LDA predicts that In8Bi7P in F-43m (remark: doubtful: it includes the strain energy of another functional's geometry) has a mixing energy relative to InP and InBi in the F-43m structure of 31.41 meV/atom.
SCAN0 predicts that In2BiP in P-4m2 (remark: doubtful: it includes the strain energy of another functional's geometry) has a mixing energy relative to InP and InBi in the F-43m structure of 93.57 meV/atom.
HSE06 predicts that In8Bi3P5 in I-4m2 (remark: doubtful: it includes the strain energy of another functional's geometry) has a mixing energy relative to InP and InBi in the F-43m structure of 93.15 meV/atom.